{"compound": "monoclinic PtRaBr2Cl4", "space_group": "#5", "method": "HSE06", "average distance from Cl to the nearest atom [Å]": 2.328, "average distance from Br to the nearest atom [Å]": 2.461}
{"compound": "RaPtBr3Cl3", "space_group": "Cm", "method": "HSE06", "average distance from Cl to the nearest atom [Å]": 2.332, "average distance from Br to the nearest atom [Å]": 2.464}
{"compound": "RbLiH2Br2Cl2", "space_group": "C2", "method": "PBEsol", "average distance from Cl to the nearest atom [Å]": 1.472, "average distance from Br to the nearest atom [Å]": 1.828}